DFT results

According to LDA + Kubo-Greenwood on PBEsol geometries, Y randomly substituted for Al in Al-Y compound Al3Y (P63/mmc, hexagonal) (6.2 per 100 lattice sites, or 8% of the Al sites, atoms at rest, averaged over directions) has a residual resistivity of 124 μΩ cm and a residual resistivity per defect concentration of 20 μΩ cm per % of sites.

According to HSE06 on r²SCAN geometries, a Ga atom (bonded to 4 O; 2.95 Å from the defect) at an O vacancy holding two H (charge +2; as one H on metal and a hydroxyl; the missing O was bonded to 2 Ga and 1 Zn; nearest metals Ga at 1.6 Å, Zn at 2.7 Å, Ga at 2.8 Å, Ga at 2.8 Å and Ga at 3.1 Å) in amorphous multicomponent oxide with In, Ga and Zn cations in a mole ratio of 1:2:1 (remark: such values missed their lab check; a learned potential made the glass) has a quadrupole coupling C_Q of ⁷¹Ga of 11.5 MHz.

According to r2SCAN, Cu_i at the core of the undissociated screw dislocation in indium phosphide (InP) (F-43m, cubic) (Burgers vector 1/2⟨110⟩, line along ⟨110⟩, core structure: glide set, reconstructed with a double period, one defect per 16.7 Å of line) (remark: this method missed its lab check in Si; the core shifts or is rebuilt, so it depends on the defects' spacing) has a binding energy to the dislocation (positive if they attract, charge +1) of 0.86 eV.

At the HISS level, an As dangling bond with one As, one Ga and one In back-bond near the Al2O3/As-terminated In0.5Ga0.5As(001) interface (1.3 Å into the In0.5Ga0.5As from interface 1, the upper As-terminated (001) face of In0.5Ga0.5As against Al2O3, total charge 0, reaction: among the atoms of As-H + HCl, a step that breaks As-H and As-H and forms H-H) (remark: one path at one site in one model; a more direct path may be much lower; a lower spin state wasn't relaxed; not checked against measurements) shows an energy of the transition state relative to the neutral passivated site alone and HCl in the gas of 1.20 eV.

According to PBEsol, the band of the O-H stretch of weakly hydrogen-bonded OH bonded to Si (3 modes per cell) at the reacting site before the step Mg-O-H* + HfCl4 → Mg-O-HfCl3* + HCl (earlier: MgCp2 binds at O-H and loses Cp as CpH, then H2O replaces the grafted group's Cp with OH, releasing CpH) on α-cristobalite SiO2(101) with 4.9 single silanols per nm² (1.6 nm² cell) (remark: other bonds also changed, which the equation doesn't show) has a mean length of the stretching bonds of 0.986 Å.

According to r²SCAN ΔSCF on r²SCAN+rVV10 geometries, a surface Ti atom (bonded to 9 Ti, and to O and C of the adsorbate; level with the adsorbate-free surface's top heavy atom; one of 3 alike) beside reacted acetic acid (split into C2H3O (on Ti) and OH (on Ti)) on uncovered (0001) face of titanium (coverage 0.84 per nm²) (remark: its lab check passed, but had no case like this; other products may be lower) has a core-level Ti 2p3/2 binding energy (from the Fermi level, calibrated to one measured line) of 453.71 eV, a core-level Ti 2p3/2 binding-energy shift (relative to the substrate's own line) of -0.02 eV, an initial-state part of the Ti 2p3/2 shift (relative to the substrate's own line) of 0.06 eV and a final-state (screening) part of the Ti 2p3/2 shift (relative to the substrate's own line) of -0.08 eV.

At the HSE06-D3(BJ) on r²SCAN+rVV10 geometries level, bilayer of CdI2-type ZnBr2 on ZrSe2 in parallel AbC AbC stacking (sites lettered from the bottom) (sites lettered from the bottom, anions in capitals, strained to a common lattice) (remark: not checked against measurements) shows an electrostatic potential step (vacuum above minus below) of 80.1 mV.

According to r²SCAN+rVV10, non-polar orthorhombic (Pbcn) Hf0.25Zr0.75O2 with Ti on 3.12% of the cation sites (stress-free, one quasi-random Zr24Hf7TiO64 cell) has a mean Bader charge of Ti of 2.38 e, a mean Bader charge of Zr of 2.70 e, a mean Bader charge of Hf of 2.74 e and a mean Bader charge of O of -1.35 e.